DFT (PBEsol) gives hexagonal Mn2Fe9Co (P-6m2, #187) (remark: doubtful) a volume of 10 Å³/atom.
r2SCAN meta-GGA gives tetragonal CsRb2MnO4 (I-4, #82) a volume of 23 Å³/atom.
PBEsol+DMFT gives rhombohedral NaLi2CrF6 (R-3, #148) a largest lasting moment of a d shell in the paramagnet of 2.936 μB and a largest instantaneous moment of a d shell of 3.018 μB.
PET-OMat-S (machine-learned potential) predicts that tetragonal CoPt2Cu (P4/mmm, #123) has a bulk modulus of 186 GPa.